Crystal	Symmetry	Case	Functional	Remark	Isotropic ⁹¹Zr HFCC [MHz]
monoclinic ZrO2	P2_1/c, #14	vacancy–aluminum complex (V_O–Al_Zr), charge +2, spin 1/2, on the O site with 3 Zr at a mean 2.09 Å, about C1 symmetry, nucleus: Zr with 6 O at 2.02 to 2.22 Å, 2.15 Å from the atom with the most spin	HSE06	the isotropic part is numerically unsure by about 3 MHz; the isotropic part lacks core polarization	13.9